hybrid DFT (HSE06) gives the (100) orthorhombic perovskite lanthanum yttrium oxide surface (film thickness 12.1 Å) a surface energy γ of 1.03 J m-2.

r²SCAN-L predicts that a Na substitutional on Nb in NbIr (space group P4/mmm) (sublattice concentration 1/16) has a DOS near E_F (about ±0.4 eV) of 0.862 states/eV per atom.

vdW-DF-cx gives a Bi substitutional on Te (site 1 of 3) in a sheet of Pt4S2Se3Te3 (sublattice concentration 1/6) a calculated E_LUMO − E_HOMO of 0.000 eV.

HSEsol predicts that Co5GaBC (space group Imm2) (remark: doubtful: it relaxed to a cell whose proportions differ from the given one's by over 8%) has a DOS near E_F (about ±0.4 eV) of 0.188 states/eV per atom, a spin polarization near the Fermi level of 16.42 % and a max. atomic spin moment m_s of 2.046 μ_B.

DFT-PBEsol predicts that CaLaYAg (space group P4mm) has a B_0 of 34 GPa.

hybrid DFT (HSE06) predicts that Pt8Ni (space group I4/mmm) has a calculated band-gap energy of 0.00 eV.

DFT-PBEsol gives In2TaNbO8 (space group P2) a formation energy per atom of -2.40 eV per atom.

r²SCAN+SOC gives ordered W0.75Mo0.25C (space group Imm2) a calculated band-gap energy of 0.00 eV.